Computed values

1. zincblende GaSb (F-43m), Cr interstitial defect: HSE06 (remark: this charge state isn't settled) distance from the Cr atom to its nearest neighbour, Ga (charge +1) 2.73 Å